According to DFT (r2SCAN), Ba2AuGa4Ge3 [P-4m2] has an absorptive part of the interband relative permittivity at 0.5 eV of 72, an absorptive part of the interband relative permittivity at 0.75 eV of 38, an absorptive part of the interband relative permittivity at 1 eV of 31, an absorptive part of the interband relative permittivity at 1.25 eV of 26, an absorptive part of the interband relative permittivity at 1.5 eV of 27 and an absorptive part of the interband relative permittivity at 2 eV of 20.
At the DFT (r2SCAN) level, Pd3BBi [Pm-3m] shows an absorptive part of the interband relative permittivity at 0.5 eV of 19, an absorptive part of the interband relative permittivity at 0.75 eV of 37, an absorptive part of the interband relative permittivity at 1 eV of 22, an absorptive part of the interband relative permittivity at 1.25 eV of 14, an absorptive part of the interband relative permittivity at 1.5 eV of 13 and an absorptive part of the interband relative permittivity at 2 eV of 12.
According to DFT (r2SCAN), Mg2ZrPt5 [I4/mmm] has an absorptive part of the interband relative permittivity at 3 eV of 21 and an absorptive part of the interband relative permittivity at 5 eV of 8.1.
At the DFT (r2SCAN) level, C14 Laves phase LuRe2 shows an absorptive part of the interband relative permittivity at 0.5 eV of 63, an absorptive part of the interband relative permittivity at 0.75 eV of 57, an absorptive part of the interband relative permittivity at 1 eV of 49, an absorptive part of the interband relative permittivity at 1.25 eV of 44, an absorptive part of the interband relative permittivity at 1.5 eV of 43 and an absorptive part of the interband relative permittivity at 2 eV of 31.